At the r2SCAN+rVV10 level, TlBi2Cl7 (space group P-1) shows an occupation n_3p per Cl atom of 5.4 and a centroid of the occupied Cl 3p PDOS (E_VBM = 0) of -1.65 eV. According to r²SCAN, ordered Hf0.5Ti0.5SiO4 (space group I-4m2) has a hafnium electric field gradient (Vzz) of 25.0 ×10²¹ V/m², an EFG asymmetry (Hf) of 0.00, a Hf quadrupolar coupling magnitude of 2035 MHz, a maximum hafnium nuclear quadrupole resonance (NQR) frequency of 436 MHz, a titanium electric field gradient (Vzz) of 3.10 ×10²¹ V/m² and an EFG asymmetry (Ti) of 0.00. At the HSE level, C12H10AgN5O3 (space group P-1) shows a theoretical VBM–CBM gap of 3.9 eV. According to r²SCAN, Mn2Ti3S8 (space group C2/m) has a bulk modulus of 58 GPa. According to r²SCAN, Na2Ga2As3 (space group P21/c) has an energy above hull (E_hull) of 0.0 meV per atom, a cohesive energy of the solid of 2.88 eV atom⁻¹ and a volumetric mass density of 4.28 g/cm3. According to r²SCAN, Ba3Ag4In4 (space group C2/m) has an average volume per atom of 30 A^3/atom. According to r2SCAN+U, Ca2CoAlO5 (space group P1) has an elastic constant C11 of 238 GPa, an elastic constant C12 of 87.7 GPa, an elastic constant C13 of 90.1 GPa, an elastic constant C22 of 233 GPa, an elastic constant C23 of 111 GPa and an elastic constant C33 of 203 GPa. According to r²SCAN, Y3Pt2ZnIn3 (space group P-62m) has an average volume of yttrium atoms by Bader partitioning of 15.5 Å^3, an average volume of platinum atoms by Bader partitioning of 29.0 Å^3, an average volume of zinc atoms by Bader partitioning of 19.0 Å^3 and an average volume of indium atoms by Bader partitioning of 23.9 Å^3. At the r²SCAN level, Na4Pt3 (space group P6/mmm) shows a σ_abs/V for a small spherical nanoparticle in water at λ = 400–700 nm of 23 μm²/μm³ and a σ_abs/V for a small spherical nanoparticle in water at λ = 700–1350 nm of 9.5 μm²/μm³. At the r²SCAN level, Na2PaTaN4 (space group P2/m) shows an effective mass of electrons of 0.78 m₀. According to r²SCAN, Pd3Au (space group I4/mmm) has a DOS at the Fermi level (SOC included) of 1.34 per eV per atom. According to r²SCAN, ScF3 (scandium trifluoride) (space group P6/mmm) has an effective mass of electrons of 2.30 m₀.